DFT results

| Compound | Symmetry | System | Method | Remark | Exothermicity of O2 uptake (RPA) [eV per molecule] |
|---|---|---|---|---|---|
| MgGa2SiN4 | Pmn2_1 | reaction: uptake_O2 | the RPA on a reaction (on r²SCAN's orbitals, with some energies from r²SCAN) | from its rivals | 7.31 |